{"compound": "amorphous InGaZnO4", "system": "In atom (bonded to 4 O; to 5 O without the defect; 2.82 Å from the defect) at an O vacancy holding two H (charge +2; as one H on metal and a hydroxyl; the missing O was bonded to 2 In, 1 Ga and 1 Zn; nearest metals In at 2.0 Å, Zn at 2.1 Å, Ga at 2.3 Å, In at 2.8 Å and Zn at 3.2 Å)", "method": "r2SCAN", "remark": "such values missed their lab check, which had only other elements; a learned potential made the glass; the sign means little, as η is near 1", "quadrupole coupling C_Q of ¹¹⁵In [MHz]": 257, "field-gradient asymmetry η": 0.91}